First-principles data

As dangling bond (back-bonded to two Ga) near the Al2O3/As-terminated GaAs(001) interface, 0.7 Å into the GaAs from interface 1, the upper As-terminated (001) face of GaAs against Al2O3, total charge 0, reaction: As-H + H′2 → As-H′ + HH′
functional: r2SCAN+rVV10
remark: one path at one site in one model; an end point may not be fully relaxed; the path dips below its end; not checked against measurements
energy of the final state with respect to the neutral passivated site alone and a free H2 molecule: 0.21 eV